{"formula": "palladium at the Σ11 (332)[1-10] symmetric tilt boundary of body-centered cubic Mo", "case": "solute on the Mo site 3.8 Å away from the interface plane, boundary area of 0.93 nm² per solute atom", "xc": "r2SCAN", "remark": "this method missed its lab check", "energy of the segregated solute minus that of the solute on a substitutional site in bulk Mo [eV]": -0.38}
{"formula": "hexagonal Hf", "sg": "P63/mmc", "case": "palladium hopping between interstitial positions", "xc": "r2SCAN", "remark": "not checked against measurements; activation energies built on it missed their lab check", "migration barrier within the (001) plane [eV]": 0.03, "Em (3D) [eV]": 0.07}
{"formula": "TiSi2O6 in the amorphous state", "case": "one NO molecule, most stable site in a single supercell, center 2.58 Å from the nearest unperturbed host atom, shortest guest–host distance d(N–Ti) = 2.45 Å", "xc": "rev-vdW-DF2 on r²SCAN+rVV10 geometries", "remark": "not checked against measurements; a learned potential made the glass; the search can miss sites where the gas takes an electron or reacts", "E_sol (vs. free gas, < 0 if bound) [eV]": -0.39}
{"formula": "otherwise H-terminated Si(110)", "case": "reaction Ga(CH3)2* + H* → GaCH3* + CH4(g) (elimination from an adsorbed fragment; the group's CH3 leaves with the other site's H, and its Ga atom bonds to that site) at two bonded surface atoms (Si-Ga(CH3)2 and Si-H), 1.25 nm² supercell", "xc": "transition-state theory on HSE06-D3(BJ)//r²SCAN+rVV10 with a ωB97M-V cluster correction", "remark": "not checked against measurements", "decadic logarithm of the unimolecular rate constant in s⁻¹ for barrier crossing at 400 °C": -4.4, "decadic logarithm of the unimolecular rate constant in s⁻¹ for barrier crossing at 600 °C": -0.4, "decadic logarithm of the unimolecular rate constant in s⁻¹ for barrier crossing at 800 °C": 2.1, "decadic logarithm of the unimolecular rate constant in s⁻¹ for barrier crossing at 1000 °C": 3.8}
{"formula": "isolated ZnO(0001) slab of 6 cation planes built from the P6_3mc wurtzite phase", "case": "2×2 supercell, 1 Cl⁻ adsorbed on the positive surface and as many H⁺ on the negative surface per 36 Å² cell", "xc": "r²SCAN on r²SCAN+rVV10 geometries", "remark": "not checked against measurements; unsure, as the film's gap is nearly or fully closed in r2SCAN+rVV10; includes the effect of the field from its faces' net charge; the bare film is only metastable", "formation energy per pair of surface charges from the clean film and HCl (negative when energetically favoured) [eV]": -4.608}
{"formula": "aluminum on the zinc site near the interface of a-Al2O3 on a-InGaZn4O7", "case": "site in the amorphous InGaZn4O7 film, 1.5 Å off interface 2, CN = 4 (O)", "xc": "TASK", "remark": "one site in one model; shallow levels aren't counted", "stable defect charge from VBM to CBM of amorphous InGaZn4O7 [e]": 1}
{"formula": "baddeleyite-type HfO2", "case": "lutetium substituting for hafnium complexed with copper in an interstitial position (Lu_{Hf}–Cu_{i}), charge 0, atom: O with 1 Cu at 1.89 Å, 2 Hf at 2.06 to 2.16 Å and 1 Lu at 2.22 Å, 1.9 Å from the defect", "xc": "PBEsol ΔSCF on r²SCAN geometries", "remark": "such values missed their lab check", "O 1s core-level shift relative to the same site in the perfect crystal [eV]": 0.47, "O 1s XPS chemical shift vs. the mean of all oxygen sites in the defect-free crystal [eV]": 0.23}
{"formula": "a single Al adatom on Cu(110) under 3% of biaxial compression", "xc": "transition-state theory on PBEsol with r²SCAN+rVV10's prefactor", "remark": "not checked against measurements; the adatom is metastable, as it's lower once it enters or rearranges the surface; the prefactor is assumed, and may be tenfold off", "surface exchange rate per path for the adatom at 25 °C [s⁻¹]": 2.3e+10, "surface exchange rate per path for the adatom at 100 °C [s⁻¹]": 7.3e+10, "surface exchange rate per path for the adatom at 250 °C [s⁻¹]": 2.7e+11}
{"formula": "non-crystalline In-Ga oxide of metal composition In:Ga = 1:1", "case": "In atom (bonded to 4 O; 3.26 Å from the defect) at an O vacancy with one H 2.6 Å away (charge -1; as H on metal; the missing O was bonded to 2 In and 1 Ga; the metals nearest to the vacant site are Ga at 1.6 Å, In at 1.9 Å, In at 2.0 Å, Ga at 3.6 Å and In at 3.7 Å)", "xc": "LAK on r²SCAN geometries", "remark": "such values missed their lab check, which had only other elements; a learned potential made the glass; metals trap two of the electrons, and in HSE06 such forms are almost never as stable as charge +1", "¹¹⁵In quadrupole coupling C_Q (eQV_zz/h) [MHz]": -337}
{"formula": "cubic AlSc", "sg": "Pm-3m", "case": "zirconium substituting for scandium (Zr_{Sc}), chemical potentials bounded by the elemental phases or spontaneous vacancy formation, competing compounds not considered", "xc": "optB86b-vdW on r²SCAN geometries", "remark": "not checked against measurements", "solution energy of Zr under Sc-rich conditions, relative to bulk Zr [eV]": 0.28, "solution energy of Zr under Al-rich conditions, relative to bulk Zr [eV]": -0.67}
{"formula": "dissociation of adsorbed SiH2I2 into SiHI2* and H* on Ni-terminated δ-Ni2Si(100) (lattice parameters b < a < c) bearing 13.4 Si atoms per nm²", "case": "surface cell area 1.05 nm²", "xc": "r²SCAN+rVV10//rev-vdW-DF2", "remark": "the same calculation in rev-vdW-DF2 missed its lab check on clean surfaces' barriers; the surface itself rearranges; it binds differently on the clean surface", "coverage-induced shift of the transition-state energy from its clean-surface value, both relative to the gas phase [eV]": 2.46}
{"formula": "non-crystalline In-Zn oxide of metal composition In:Zn = 1:2", "case": "O atom (bonded to 2 In and 2 Zn; 3.12 Å from the defect) at interstitial H (charge +1; as a hydroxyl; nearest metals Zn at 2.4 Å, Zn at 2.5 Å, Zn at 2.5 Å, In at 2.6 Å and Zn at 2.6 Å)", "xc": "r2SCAN", "remark": "not checked against measurements; a learned potential made the glass; without the cell's charged background, about 0.2 eV higher per unit of positive charge; with the core hole its sign may differ", "initial-state O 1s binding energy relative to the average for oxygen in the defect-free film [eV]": 0.24, "defect-induced initial-state shift in the O 1s binding energy of the same atom [eV]": 0.09}
{"formula": "Pd(001)/wz-AlN(0001)/Pd(001) heterostructure under short-circuit conditions", "case": "8 cation planes thick, fcc Pd strained to fit the film, abrupt single-domain model, at the interface that the polarization points toward", "xc": "r²SCAN+rVV10", "remark": "not checked against measurements", "interfacial Al–Pd contact density (Al in the film, Pd in the electrode) [per nm²]": 34.3, "closest Al(film)···Pd(electrode) contact [angstrom]": 2.55, "average Al(film)–Pd(electrode) contact distance [angstrom]": 2.75}
{"formula": "CH2NH2* dissociation to CH2NH* and H* on NiSi(010) with mixed Ni/Si termination (indexed with b < a < c)", "xc": "harmonic transition-state theory on optB88-vdW//rev-vdW-DF2", "remark": "the same calculation in rev-vdW-DF2 missed its lab check on barriers", "200 °C forward rate constant, log10(k/s⁻¹)": 5.3, "300 °C forward rate constant, log10(k/s⁻¹)": 6.6, "400 °C forward rate constant, log10(k/s⁻¹)": 7.6, "log10 of the reverse rate constant in s⁻¹ at 300 °C, per site at unit coverages": 3.5}
{"formula": "GaP", "case": "osmium substituting for gallium (Os_{Ga}), N↑ − N↓ equivalent to 2 μB at q = -1 and 3 μB at q = -2", "xc": "HISS", "remark": "the spin is unsure; such values missed their lab check", "emission bandwidth at 0 K for electron capture by a center of charge -1 [eV]": 0.14, "emission bandwidth at 0 K for hole capture by a center of charge -2 [eV]": 0.15}
{"formula": "cubic GaAs", "sg": "F-43m", "case": "interstitial Ni atom at the Ga-type core of the Frank partial of vacancy character, 1/3⟨111⟩ partial dislocation, line along ⟨110⟩, fault in the (111) plane, core configuration of lowest energy found, periodic images of the defect 16.0 Å apart along the line", "xc": "r2SCAN", "shortest interatomic distance from Ni in the bulk crystal (charge state 0) [angstrom]": 2.39, "Löwdin partial charge of Ni in the bulk for the 0 charge state [e]": 0.48, "relaxation volume in the bulk, charge state 0 [Å3]": 7.4}
{"formula": "orthorhombic Si2CN4", "sg": "Aea2", "case": "titanium substituting for carbon (Ti_{C}), μ_Ti − μ_Ti(elemental) = -3.99 eV, μ_C − μ_C(elemental) = 0 eV", "xc": "r²SCAN with HSE06 band edges", "remark": "the host itself is unstable; the chemical potentials are unsure; not converged with the cell's size; not checked against measurements", "defect formation energy at the valence band maximum (q = +2) [eV]": 2.15, "defect formation energy at the valence band maximum (q = +1) [eV]": 2.16, "defect formation energy at the valence band maximum (q = 0) [eV]": 3.82, "defect formation energy at the valence band maximum (q = -1) [eV]": 8.08, "defect formation energy at the valence band maximum (q = -2) [eV]": 12.48, "ΔHf (EF = E_VBM + Eg/2) [eV]": 3.82}
{"formula": "bixbyite In2O3", "sg": "Ia-3", "case": "C on O's site next to Ga on In's site, charge +3, spin 1/2, on the In site with 6 O at a mean 2.19 Å, about C1 symmetry, nucleus: In with 5 O at 2.08 to 2.19 Å, 4.11 Å from the atom with the most spin", "xc": "HSE06", "remark": "probably depends on the cell's size; the isotropic part lacks core polarization", "¹¹⁵In isotropic hyperfine constant [MHz]": 610, "¹¹⁵In anisotropic HF coupling A_aniso (A∥ = A_iso + 2A_aniso) [MHz]": 9.99}
{"formula": "hexagonal La2O3", "sg": "P-3m1", "case": "Si on La's site next to Sr on La's site, in its lowest form at each charge", "xc": "HSE06", "remark": "not checked against measurements", "relaxation volume in charge state 0 [Å3]": -1.6, "dE_f/dε for biaxial strain in the (001) plane, tension positive, q = 0 [meV/%]": 234, "strain derivative of the defect formation energy for uniaxial stress along [100] (tensile strain positive), charge state 0, minimum over defect orientations [meV/%]": 31, "strain derivative of the defect formation energy for uniaxial stress along [100] (tensile strain positive), charge state 0, maximum over defect orientations [meV/%]": 44}
{"formula": "surface step NH2* + O* → NH* + OH* on the Si/Ti-terminated (131) surface of C54 TiSi2, indexed with a < b < c", "xc": "harmonic transition-state theory on RPBE//rev-vdW-DF2", "remark": "a much lower path may exist", "log10(kf/s⁻¹) at 200 °C, per site at unit coverages": -0.6, "log10(kf/s⁻¹) at 300 °C, per site at unit coverages": 1.8, "log10(kf/s⁻¹) at 400 °C, per site at unit coverages": 3.5, "log10 of the reverse rate constant in s⁻¹ at 300 °C, per site at unit coverages": 1.2}
{"formula": "monoclinic ZrO2", "sg": "P21/c", "case": "Ta on Zr's site next to Y on Zr's site, charge -1, spin 1/2, about C1 symmetry, nucleus: Y with 7 O at 2.18 to 2.37 Å, part of the defect, 3.34 Å from the atom with the most spin", "xc": "HSE06", "N↑ − N↓ in the atom's Voronoi cell [electrons]": 0.000}
{"formula": "atomic Cl adsorbed on Al-terminated Al3Ta(110) precovered with 8.6 Cl per nm²", "case": "1.4 nm² cell", "xc": "rev-vdW-DF2", "remark": "the surface itself rearranges; an adsorbed state may be short-lived; the layer has a lower arrangement that the search missed; may include a further rebuilding of the surface", "net atoms-in-molecules (AIM) charge of the adsorbate [e]": -0.79, "ΔWF on adsorption [eV]": -0.09, "ω_max of the adsorbate (harmonic) [cm^-1]": 292}
{"formula": "borophosphosilicate glass with three B and two P to 14 Si (modelled as Si28B6P4O75)", "case": "reaction Si-O + H2S → Si-SH + H-O of one molecule with one Si-O bond, at one 1.62 Å bond picked for a low transition state, with the attacked Si bonded to 4 O, and the leaving O to 2 Si at an angle of 144° to the bond, at the transition state", "xc": "r²SCAN+rVV10", "remark": "the glass is a bond-switching model", "q_Bader(attacked Si) [e]": 3.15, "net atomic charge of the leaving O from Bader analysis [e]": -1.53, "Bader charge on the S atom of the molecule [e]": -0.45, "net atomic charge of the transferred H from Bader analysis [e]": 0.43}
{"formula": "Ir(111) slab with a p(2×2) array of O adatoms in threefold fcc positions (¼ monolayer)", "case": "Mo atom (in Cl3MoO; bonded to O and 3 Cl, and to O of the surface) of reacted MoOCl4 (split into Cl3MoO (on Ir and O) and Cl (on Ir)), θ = 0.98 nm⁻²", "xc": "RPBE ΔSCF on r²SCAN+rVV10 geometries", "remark": "its lab check passed, but had no case like this; its calibration, in a metal, may not carry over; other products may be lower; less sure for a transition metal in a compound", "Mo 3d5/2 binding energy (referenced to the Fermi level, calibrated to one measured line) [eV]": 229.78}